Simulation summary

compound; symmetry; case; theory; remark; lowest stable charge [e]
luzonite-type Ga0.75Al0.25As; -; Pd(Al) center, ordered alloy; r2SCAN with HSE06 band edges; -; -2
ordered GeSe0.25S0.75; No. 2; Mg(i) center, ordered alloy; HSE06; "a further charge may be stable; a lower state may be missing; the guest may have taken a host atom's site; this method missed its lab check"; 0.00
rock-salt PbSe; -; Ru(Pb) center; r2SCAN+rVV10 with HSE06 band edges; this method missed its lab check; 0.00
GaAlSb2; P-4m2; interstitial Ag, an ordered alloy; HSE06; "a lower state may be missing; the guest may have taken a host atom's site; this method missed its lab check"; -1